Simulation summary

Compound	Symmetry	Case	Theory	Remark	Result
Bi2MnSnS6	#12	-	r2SCAN	-	magnetic moment 0.00 μB per atom
VCuSi2	#194	-	r2SCAN	-	density ρ 5.57 g cm⁻³; energy relative to competing phases 343 meV atom⁻¹; energy of cohesion 4.49 eV/atom; electronic DOS g(E_F) 0.47 per eV per atom
Sr2PtGe	#38	reaction: uptake_N2	the RPA on a reaction (on r²SCAN's orbitals, with some energies from r²SCAN+rVV10)	from its rivals	RPA energy released on N2 uptake 2.11 eV per molecule
NaLi3Ga4Te8	#81	-	HSE06	-	computed electronic band gap E_g with SOC included 2.20 eV; density ρ 4.45 g cm⁻³; energy relative to competing phases 13 meV atom⁻¹
ZnAu3GaSe4	#1	-	r²SCAN+rVV10	-	density ρ 8.12 g cm⁻³; energy relative to competing phases 147 meV atom⁻¹; energy of cohesion 3.27 eV/atom
Mn3(P2S6)S	#156	-	r²SCAN+rVV10	-	bulk modulus K 25 GPa
MgSi2Se5	#1	-	r²SCAN+rVV10	-	magnetic moment 0.00 μB per atom
Cu2Cd2O5	Pna21	-	r2SCAN	-	magnetic moment 0.00 μB per atom
ZnTi2GeS6	#74	-	r²SCAN+rVV10	-	computed minimum direct band gap 0.05 eV
Co3O2(TeO3)	#2	-	r²SCAN+U+rVV10	-	enthalpy of formation -1.16 eV/atom
IrV2O6	#136	-	r2SCAN	-	density ρ 7.18 g cm⁻³; energy relative to competing phases 31 meV atom⁻¹; energy of cohesion 5.78 eV/atom; electronic DOS g(E_F) 0.11 per eV per atom
LiZn2CoMn2O8	#19	-	r²SCAN+U	-	magnetic moment 0.00 μB per atom
(105)-oriented Fe5B3 surface	#140	-	r2SCAN	-	surface energy γ 2.80 J/m^2
MgHfPt2Sb2	#160	-	r²SCAN+rVV10	-	enthalpy of formation -0.93 eV/atom
LiNi5CoO8	Immm	-	r²SCAN+U	-	magnetic moment 0.40 μB per atom
Ti2NbAl2	#11	-	r2SCAN	-	maximum on-site magnetic moment 0.60 μB; magnetic polarization J 0.00 T; absolute spin polarisation at the Fermi level 0.00 %
CuMgGe3N5	P21	-	r2SCAN	-	enthalpy of formation -0.30 eV/atom
Cd3Cr9TeS15	#6	-	r2SCAN	-	shear elastic modulus 32 GPa; tensile modulus 86 GPa
Ti2Ru2Si	#164	-	r2SCAN	-	cell volume per atom 13.9 A^3/atom
(001)-oriented Na2MgIn7 surface	#115	-	r2SCAN	-	E_vac − E_F 4.06 eV
Ti3Fe3GaGe2	P-62m	-	r2SCAN	-	density ρ 6.87 g cm⁻³; energy relative to competing phases 31 meV atom⁻¹; energy of cohesion 4.73 eV/atom; electronic DOS g(E_F) 0.47 per eV per atom
Fe3Al8	Cmcm	-	r2SCAN	-	density ρ 4.18 g cm⁻³; energy of cohesion 4.10 eV/atom; electronic DOS g(E_F) 0.233 per eV per atom
SrFe2O4	P21	-	r²SCAN+U	-	max. AM spin splitting 0.11 eV; average altermagnetic spin splitting 0.015 eV; E(lowest non-altermagnetic order) − E(lowest altermagnetic order) 33.1 meV per magnetic atom
YMgIr2BeZn	#8	-	r2SCAN	-	density ρ 10.02 g cm⁻³; energy relative to competing phases 66 meV atom⁻¹; energy of cohesion 4.80 eV/atom; electronic DOS g(E_F) 0.46 per eV per atom